Computed values

| Crystal | Symmetry | Method | Interband imaginary permittivity ε″ at 3 eV | Interband imaginary permittivity ε″ at 5 eV |
|---|---|---|---|---|
| monoclinic N6 Nb1 Sc3 Ti2 | C2/m | DFT-r2SCAN | 3.2 | 6.0 |